First-principles data

formula & symmetry & functional & result \\
\hline
Al$_{3}$BCa$_{4}$CrO$_{14}$Si & P1 & r2SCAN+U shifted to the HSE06 gap & RI at 589 nm (40° from the c axis) 1.71; n (λ = 589 nm, E at 39° to b) 1.73; refractive index at 589 nm for light polarized at 4° to a 1.76 \\
AgAuPd$_{2}$ & Imma & r2SCAN & imaginary part of the interband dielectric function at 0.5 eV 45; imaginary part of the interband dielectric function at 0.75 eV 34; imaginary part of the interband dielectric function at 1 eV 28; imaginary part of the interband dielectric function at 1.25 eV 23; imaginary part of the interband dielectric function at 1.5 eV 20; imaginary part of the interband dielectric function at 2 eV 15 \\
AlBaMg$_{11}$ & C2/m & r2SCAN & hyperbolic spectral bandwidth Δ(ħω) 0.00 eV; average interband dielectric loss factor ε″ over the 800–2500 nm band 67 \\
La$_{4}$S$_{2}$SeTe & P2/m & r2SCAN+rVV10 & La-5d N(E$_{F}$) per eV per La atom 0.54; La-4f N(E$_{F}$) per eV per La atom 0.12; Te-5s N(E$_{F}$) per eV per Te atom 0.002; Te-5p N(E$_{F}$) per eV per Te atom 0.054; Se-4p N(E$_{F}$) per eV per Se atom 0.044; S-3p N(E$_{F}$) per eV per S atom 0.031 \\